{"compound": "Bi3Se4", "space_group": "R-3m", "system": "sheet, 2 layers", "method": "PBE+D3(BJ)", "work function [eV]": 4.57}
{"compound": "CuInO₂ (copper indium oxide)", "space_group": "R3m", "system": "(112̄0)-oriented surface, 5.2 Å thin film", "method": "vdW-DF-cx", "work function [eV]": 4.57}
{"compound": "LiSn₂As₂(112̄0) surface", "space_group": "R3̄m", "system": "8.0 Å thin film", "method": "GGA-PBEsol", "work function [eV]": 4.10}
{"compound": "Co₂NiSi₆(1 0 0) surface", "space_group": "I4/mmm", "system": "7.5 Å thin film", "method": "r2SCAN+rVV10", "remark": "doubtful: the cell's symmetry or starting geometry may have kept it from a lower structure", "work function [eV]": 5.16}
{"compound": "TiAg", "space_group": "P4/nmm", "system": "(100) surface, 5.7 Å film", "method": "r²SCAN", "work function [eV]": 3.56}
{"compound": "B2 TiZn(1 1 0) surface", "space_group": "Pm3̄m", "system": "10.9 Å thin film", "method": "GGA-PBE", "work function [eV]": 3.75}
{"compound": "HfZr₂N₃(1 1 0) surface", "space_group": "I4/mmm", "system": "6.9 Å thin film", "method": "GGA-PBE", "work function [eV]": 2.24}
{"compound": "Hf₂ZrC₃(0 1 0) surface", "space_group": "Immm", "system": "6.9 Å thin film", "method": "GGA-PBEsol", "work function [eV]": 3.95}